Compound & Case & Method & Remark & Binding energy (positive if bound) relative to interstitial H 5.8 Å into the amorphous InGaZnO$_4$, Fermi level at the VBM of amorphous InGaZnO$_4$ [eV] & E$_b$ (positive if bound) vs. interstitial H 5.8 Å into amorphous InGaZnO$_4$, E$_F$ at mid-gap of amorphous InGaZnO$_4$ [eV] & H binding energy relative to interstitial H 5.8 Å into a-InGaZnO$_4$, positive if bound, E$_F$ at the CBM of a-InGaZnO$_4$ [eV] \\
\hline
substitutional Sn on an Ga site with added H near the amorphous HfO$_2$/amorphous InGaZnO$_4$ interface & at a depth of 6.2 Å in amorphous InGaZnO$_4$ from interface 1 & r²SCAN & one site in one model; not checked against measurements & -0.59 & -0.59 & -0.59 \\